First-principles data

At the PBEsol level, a single Co adatom on Ir-substituted Cu(111) (Ir in 1/4 of the top layer) (remark: the same calculation in r2SCAN+rVV10 missed its lab check on metal adatoms; the added element's arrangement is assumed) shows an adatom adsorption energy, E_ads = E(slab+atom) − E(slab) − E(atom) of -3.919 eV.
According to r2SCAN+rVV10, a single Ga adatom on Pd(111) (remark: this method missed its lab check on metal adatoms; the slab's magnetism may be an artefact) has an adatom adsorption energy, E_ads = E(slab+atom) − E(slab) − E(atom) of -4.371 eV.
At the RPBE level, an isolated Na atom on Ru(0001) precovered with 1 ML of fcc-site H (remark: the same calculation in r2SCAN+rVV10 missed its lab check on metal adatoms) shows an adatom adsorption energy, E_ads = E(slab+atom) − E(slab) − E(atom) of -1.747 eV.
According to PBEsol, Mg/Au(111) (single adatom) (remark: the same calculation in r2SCAN+rVV10 missed its lab check on metal adatoms) has an adatom adsorption energy, E_ads = E(slab+atom) − E(slab) − E(atom) of -2.194 eV.
At the rev-vdW-DF2 level, a single Re atom adsorbed on graphene (remark: the same calculation in r2SCAN+rVV10 missed its lab check on metal adatoms; functionals disagree on its spin) shows an adatom adsorption energy, E_ads = E(slab+atom) − E(slab) − E(atom) of -0.198 eV.
According to PBEsol, S/Nb(110) (single adatom) (remark: not checked against measurements) has an adatom adsorption energy, E_ads = E(slab+atom) − E(slab) − E(atom) of -6.867 eV.
According to r2SCAN+rVV10, a single Co adatom on Co(0001) with Cr in a quarter of its top layer (remark: this method missed its lab check on metal adatoms; the added element's arrangement is assumed) has an adatom adsorption energy, E_ads = E(slab+atom) − E(slab) − E(atom) of -4.214 eV.
According to HSE06+D3(BJ)//r2SCAN+rVV10, Ni on 1L 1T-PtSe₂ (one adsorbed atom) (remark: the same calculation in r2SCAN+rVV10 missed its lab check on metal adatoms) has an adatom adsorption energy, E_ads = E(slab+atom) − E(slab) − E(atom) of -1.620 eV.